Simulation summary

PBE+U predicts that orthorhombic Gd2LaRu8C6 in Fmmm has a heat of formation of 0.0 eV/atom.
PBE predicts that SnZnSe2 in P4/mmm (on the lattice of SnZnTe2) has an average distance from each atom to its closest neighbor of 3.234 Å and a mean bond length between the Se site and its 14 nearest neighbours of 3.472 Å.
PBE+D3(BJ) gives orthorhombic Sn3Ge3Si2 in Pmm2 (+2% uniaxial deformation along [010]) a total energy per atom referenced to zero strain of 3.101 meV per atom and a tension-positive uniaxial stress of 1.823 GPa.
r²SCAN+rVV10 predicts that orthorhombic AlBN2 in Pmm2 (at 1.5 gigapascals) (remark: doubtful) has a hole eff. mass (directional harmonic avg.) of 1.385 m_e.
Stillinger-Weber (force field) predicts that a two-dimensional crystal of MoSSe (-1.5% in-plane biaxial strain) has a lowest zone-center optical phonon frequency (negative if imaginary) of 134.7 cm-1.
PET-MAD-S 1.6 (machine-learned potential) gives orthorhombic MgPb2S2Se in Immm (remark: without LO-TO splitting) a maximum zone-center phonon frequency (no LO-TO splitting) of 218 cm-1.
PBE gives tetragonal YScN2 in P4/mmm (+1.6% uniaxial deformation along [110]) a total energy per atom referenced to zero strain of 2.843 meV per atom and a tension-positive uniaxial stress of 4.387 GPa.
HSE06@PBE gives Sr2H3I in P-3m1 a theoretical direct gap Eg,dir of 3.583 eV.